Simulation summary

S hopping along Si³⁺-Se(for O)-Ge(for Si⁴⁺) at a Si(111)/SiO2 interface, model A (across 20: Si-O-Si 140°) by PET-MAD (a learned potential) => reaction energy of the hop 1.17 eV, migration energy 1.42 eV
B migration along O–Si³⁺–O in amorphous SiO2 containing an oxygen vacancy (site 2, Si–O–Si angles 115° and 119°) by PET-MAD (a learned potential) => reaction energy of the hop -0.662 eV, migration energy 1.89 eV
Si hopping along Si⁴⁺-NH(for O)-Si⁴⁺ in amorphous SiO2, model G (across 21: Si-O-Si 130°) by PET-MAD (a learned potential) => reaction energy of the hop -0.655 eV, migration energy 0.883 eV
Si hop at the Si(001)/SiO2 interface (model A, ε = +6.0%, path 10 across Ge_(Si²⁺)–O–Si²⁺, θ(Si–O–Si) = 139°) by PET-MAD (a learned potential) => reaction energy of the hop 0.875 eV, migration energy 1.96 eV